First-principles data

[DFT (r2SCAN)] Au1 Pt1 Sn2 Sr1 (P4/nmm): calculated band gap with SOC = 0.00 eV
[DFT (r2SCAN)] Ag5 Au1 Sr6 (Cmmm): calculated band gap with SOC = 0.00 eV
[DFT (r2SCAN)] Pd1 Pt1 V1 (Cmcm): calculated band gap with SOC = 0.00 eV
[r²SCAN+rVV10] Pd1 Se4 U1 (P2/m): calculated band gap with SOC = 0.00 eV
[DFT (r2SCAN)] Rh1 Ru1 Sn1 Zr1 (F-43m): calculated band gap with SOC = 0.00 eV
[DFT (r2SCAN)] Co2 Hf3 Ir1 (Cmmm): calculated band gap with SOC = 0.00 eV
[hybrid DFT (HSE06)] La3 N1 Pt1 Te1 (P2_1/m): calculated band gap with SOC = 0.00 eV
[DFT (r2SCAN)] Al1 Ca1 Hf1 Ir2 (I-4m2): calculated band gap with SOC = 0.00 eV
[hybrid DFT (HSE06)] Ge1 Pd5 Sn1 (P4/mmm): calculated band gap with SOC = 0.00 eV
[hybrid DFT (HSE06)] Pt1 S5 Y7 (Cmcm): calculated band gap with SOC = 0.00 eV
[DFT (r2SCAN)] Sc8CAs3Te4 (R-3m): calculated band gap with SOC = 0.00 eV
[hybrid DFT (HSE06)] As3 Cu1 Sn2 (Cc): calculated band gap with SOC = 0.00 eV
[r²SCAN+U] Bi2 Cu1 O6 Rh1 (P2_1/c): calculated band gap with SOC = 0.00 eV
[DFT (r2SCAN)] Au2 Pd2 V1 (I4/mmm): calculated band gap with SOC = 0.00 eV
[DFT (r2SCAN)] TiMnSb (Pnma): calculated band gap with SOC = 0.00 eV
[hybrid DFT (HSE06)] SrCaMg2Sn2 (P-3m1): calculated band gap with SOC = 0.00 eV
[hybrid DFT (HSE06)] Co2 P4 Ru1 W1 (P-6m2): calculated band gap with SOC = 0.00 eV
[DFT (r2SCAN)] Pd1 Pt4 Y1 (F-43m): calculated band gap with SOC = 0.00 eV
[r²SCAN+rVV10] Ba2 Cu1 Hf1 Se5 (Cmc2_1): calculated band gap with SOC = 0.00 eV
[DFT (r2SCAN)] CoIr2Pd (R-3m): calculated band gap with SOC = 0.00 eV
[r²SCAN+rVV10] Sb1 Se4 Ta1 (C2/m): calculated band gap with SOC = 0.00 eV
[DFT (r2SCAN)] CaScPt2Zn2 (P-3m1): calculated band gap with SOC = 0.00 eV
[DFT (r2SCAN)] Au3 La1 Pd2 (Imm2): calculated band gap with SOC = 0.00 eV
[hybrid DFT (HSE06)] HfZr3Si4 (Pm): calculated band gap with SOC = 0.00 eV
[hybrid DFT (HSE06)] La6 Se1 Sn2 Te3 (C2/m): calculated band gap with SOC = 0.00 eV
[DFT (r2SCAN)] Au5 Zn2 (C2/c): calculated band gap with SOC = 0.00 eV
[DFT (r2SCAN)] Pt2 Sc2 Sr1 (I4/mmm): calculated band gap with SOC = 0.00 eV
[DFT (r2SCAN)] Ag1 Mg2 Pt1 (Pmmm): calculated band gap with SOC = 0.00 eV
[r²SCAN+rVV10] CaGaBi2 (P4/mmm): calculated band gap with SOC = 0.00 eV
[DFT (r2SCAN)] Ag1 Fe1 Pt6 (P4/mmm): calculated band gap with SOC = 0.00 eV
[hybrid DFT (HSE06)] Sc4Sb2AsP (P2/m): calculated band gap with SOC = 0.00 eV
[DFT (r2SCAN)] Ir1 La4 (I4_1/amd): calculated band gap with SOC = 0.00 eV